DFT results

Crystal  Space group  Case  Theory  Electron affinity [eV]  measured
Yb2O2(CN2)  P-3m1  (0001) surface, ending in O over Yb, from the bulk band edges  r2SCAN meta-GGA  5.84  -
BaGa(BO3)F2  P6_3/m, no. 176  (0001) surface, F-terminated, with Ba beneath, from the bulk band edges  HSE06 hybrid DFT  0.06  -
BaInAlF6 (barium indium aluminum fluoride)  P3m1, no. 156  (11-20) surface, terminated by 2 F, with BaInAlF2 beneath, from the bulk band edges  r2SCAN meta-GGA  1.33  -
LiNbO2  P63/mmc  (10-10) surface, ending in Nb (out of NbO2) over 2 O (out of NbO2) and 2 Li, from the bulk band edges  r2SCAN meta-GGA  1.70  -
BaIn2As2 (barium indium arsenide)  P2/m, no. 10  (10-1) surface, terminated by half a layer of Ba, with Ba beneath, from the bulk band edges  r2SCAN+rVV10  1.61  -
La2TeF4  R-3m, no. 166  (10-14) surface, F-terminated, with F and La beneath, from the bulk band edges  r2SCAN meta-GGA  2.54  -
Sr3GeN3  R-3  (0001) surface, ending in 3 Sr over Ge, from the bulk band edges  r2SCAN meta-GGA  2.23  -
Ni3GeS4  C2  (111) surface, ending in S over 3 S, from the bulk band edges  r2SCAN meta-GGA  5.78  -
C14H8AgN5  C2/c  (11-1) surface, ending in 2 H over 2 C, from the bulk band edges  r2SCAN+rVV10  3.31  -
Ge3Si13  P1, no. 1  (12-1) surface, GeSi7-terminated, with Ge2Si6 beneath, from the bulk band edges  HSE06 hybrid DFT  4.15  -
C9H7NaO7  P-1  (111) surface, ending in H over H (out of HO), NaC2, O (out of HO) and O, from the bulk band edges  r2SCAN+rVV10  2.73  -
rhombohedral antimony triselenide  -  (01-111) surface, terminated by Se (out of SbSe), with Sb (out of SbSe) and Se beneath, from the bulk band edges  r2SCAN+rVV10  4.50  Sb2Se3 (Pnma): electron affinity 4.15 eV
Ba3SrMo4O16 (barium strontium molybdenum oxide)  P1, no. 1  (01-1) surface, terminated by 2 Ba, with 2 O beneath, from the bulk band edges  HSE06 hybrid DFT  0.97  -
Y4C3 (yttrium carbide)  I-43d, no. 220  (110) surface, terminated by half a layer of C, with C and Y beneath, from the bulk band edges  HSE06 hybrid DFT  2.38  -
In3GaO6 (indium gallium oxide)  R-3, no. 148  (11-20) surface, In-terminated, with O beneath, from the bulk band edges  HSE06 hybrid DFT  3.88  -
Ag2AlBSe4  I-4  (101) surface, ending in Se over B, from the bulk band edges  HSE06 hybrid DFT  3.92  -
stannite-type silver zinc tin sulfide  -  (001) surface, terminated by half a layer of Ag, with 2 S beneath, from the bulk band edges  r2SCAN meta-GGA  4.49  -
half-Heusler yttrium palladium bismuthide  -  (100) surface, terminated by half a layer of Pd, with YBi beneath, from the bulk band edges  r2SCAN meta-GGA  3.39  -
MgZn3Se4 (magnesium zinc selenide)  I-42m, no. 121  (110) surface, MgZnSe2-terminated, with Zn2Se2 beneath, from the bulk band edges  HSE06 hybrid DFT  3.65  -
C22H18CuN10O14S4  P-1, no. 2  (001) surface, terminated by O (out of OH), with H, N, O (out of ON), O, half a layer of C, C, N (out of NH), half a layer of C, O, CO, ONH, CO (out of COH) and C beneath, from the bulk band edges  r2SCAN+rVV10  5.41  -
Sr(XeF2)3(PF6)2  C2/m, no. 12  (100) surface, terminated by 3 F, with F, 2 Xe, F, 2 Xe, F (out of 3 F) and F beneath, from the bulk band edges  HSE06 hybrid DFT  4.70  -
Y2ZnO4  C2/m  (100) surface, ending in O over O and Y, from the bulk band edges  HSE06 hybrid DFT  2.58  -
SrAg2MnV2O8  C2/c, no. 15  (001) surface, terminated by half a layer of SrO2, with V beneath, from the bulk band edges  r2SCAN+U  2.67  -
Ti2Fe2RhIrAl2  P-4m2, no. 115  (100) surface, TiFeRhAl-terminated, with TiFeIrAl beneath, from the bulk band edges  r2SCAN meta-GGA  4.04  -
Cd2OS  Cm, no. 8  (30-1) surface, terminated by CdOS (out of CdO2S2), with Cd beneath, from the bulk band edges  r2SCAN meta-GGA  5.66  -
vacancy-ordered double perovskite Cs2TeBr6  Fm-3m  (111) surface, ending in CsBr3 over Te, from the bulk band edges  HSE06 hybrid DFT  3.78  -
CaAlO(BO3)  Ccc2, no. 37  (130) surface, O-terminated, with O (out of 3 O), CaAl, AlO, O2B, 2 O (out of 3 O), O and CaB beneath, from the bulk band edges  r2SCAN meta-GGA  2.55  -
C10H8CoN8O2  P-1, no. 2  (100) surface, O2H2-terminated, with H beneath, from the bulk band edges  HSE06 hybrid DFT  2.95  -
CuMg2GaS4 (copper magnesium gallium sulfide)  I-42m, no. 121  (001) surface, terminated by half a layer of Mg, with 2 S beneath, from the bulk band edges  HSE06 hybrid DFT  4.38  -
BaVN2  Cmce  (021) surface, ending in VN2 over BaV, from the bulk band edges  HSE06 hybrid DFT  1.90  -
Nb2Ru3Ge2  R3m  (10-11) surface, ending in half a plane of Ge over Nb, from the bulk band edges  r2SCAN meta-GGA  3.66  -
PZO  Pbam, no. 55  (011) surface, O-terminated, with O and O beneath, from the bulk band edges  r2SCAN meta-GGA  2.91  -